r²SCAN+rVV10 gives Sr2Ag2C12Se3 (space group P1) a ρ of 4.52 g/cm3, an energy above the convex hull of competing phases of 45 meV per atom, an E_coh per atom of 6.31 eV atom⁻¹ and a density of states at the Fermi level of 0.02 per eV per atom.

DFT (r2SCAN) predicts that SrThO3 (space group Pnma) has a B_0 of 119 GPa.